Calculated properties

- wurtzite ZnO(10-10) fluorinated to 11.9 F/nm², surface Zn atom (bonded to 2 F and 2 O, and to Cl of the adsorbate; 1.2 Å below the adsorbate-free surface's top heavy atom) beside reacted AlCl3 (split into AlCl2 (on F and O) and Cl (on Zn)), 0.75 nm⁻² coverage: r2SCAN on r2SCAN+rVV10 geometries (remark: the surface is metastable, as it has a lower form; other products may be lower) ground-state QTAIM charge of Zn 1.35 e, Bader charge on core-ionised Zn, counting the hole's positive charge 1.94 e
- NbC (Fm-3m), Zn on Nb's site: r2SCAN Bader charge on Zn 1.08 e, μ(Zn) 0 Bohr magnetons, relaxation volume ΔV_rel -0.7 Å^3, shortest zinc-carbon distance 2.25 angstrom